DFT results

adatom-reconstructed clean Si(111)-2×2, reaction SiH2Cl2(g) → SiHCl2* + H* (dissociative adsorption; SiHCl2 goes to the Si adatom and H to the Si rest atom) at an adatom and the nearest rest atom (bare Si and bare Si), 1.54 nm² cell by rev-vdW-DF2//r²SCAN+rVV10 (remark: not checked against measurements) -> adsorption energy before reaction (negative if bound) -0.39 eV, reaction energy with the separated reactants as the zero of energy, to the product -1.71 eV
F/Si₀.₅Ge₀.₅(100)-(2×1) at a coverage of one F on each dimer atom, etch step (*GeF)(*Si)2SiF + HF(g) → (*GeF)(*Si)SiF2 + *SiH (HF breaking the Si-Si back bond), at the Si that starts bonded to F at 1.60, Si at 2.35, Si at 2.36 and Ge at 2.47 Å, whose 2.36 Å bond breaks, 1.22 nm² cell by HSE06-D3(BJ)//r²SCAN+rVV10 (remark: not checked against measurements; one random arrangement of the alloy) -> reactant adsorption energy (negative if bound) -0.48 eV, product energy minus the sum of the isolated reactant energies -0.68 eV
α-cristobalite SiO₂ cut along the (101) plane and hydroxylated to 4.9 Q³ Si–OH groups per nm², etch step (*O)2SiF2 + H2(g) → (*O)SiHF2 + *OH (H2 breaking the Si-O back bond; once the site has reacted with 1 HF), 1.63 nm² cell by r²SCAN+rVV10 (remark: not checked against measurements) -> reactant adsorption energy (negative if bound) -0.09 eV, product energy minus the sum of the isolated reactant energies 0.94 eV